O on N's site with added H near the interface of Si3N4 on the polar faces of Al0.25Ga0.75N, within Al0.25Ga0.75N at 4.1 Å from interface 1, formed by Si3N4 and the metal-polar (0001) surface of Al0.25Ga0.75N by DFT (r2SCAN) (remark: one site in one model; a metastable level in HSE06; the passivant doesn't stay bonded at the defect; its depth differs with its charge; the same calculation in HSE06 missed its lab check) → defect transition level (+2/+1) above EV of Al0.25Ga0.75N 2.36 eV
Al vacancy near the interface of SiO2 on the polar faces of Al0.25Ga0.75N, distance into Al0.25Ga0.75N from interface 1 of 5.9 Å, interface 1 being the metal-polar (0001) face of Al0.25Ga0.75N against SiO2, neighbours 4 N by hybrid DFT (HSE06) (remark: one site in one model; the defect moves or rebonds away from this site; not converged with the cell's size; an unsure charge correction; a broken-symmetry spin state; this method missed its lab check) → defect transition level (+3/0) above EV of Al0.25Ga0.75N 0.97 eV, depth of the (+3/0) level below the Al0.25Ga0.75N conduction band minimum 2.75 eV, Et − Ev (+3/0), a-SiO2 1.86 eV, depth of the (+3/0) defect level below the conduction band edge of amorphous SiO2 5.61 eV
an N vacancy near the interface of Al2O3 on Al0.25Ga0.75N(0001), 3.5 Å into the Al0.25Ga0.75N from interface 2, the N face, (000-1), of Al0.25Ga0.75N against Al2O3, at a site bonded to 4 Ga by DFT (r2SCAN) (remark: one site in one model; the same calculation in HSE06 missed its lab check) → defect transition level (+1/-1) above EV of Al0.25Ga0.75N 2.71 eV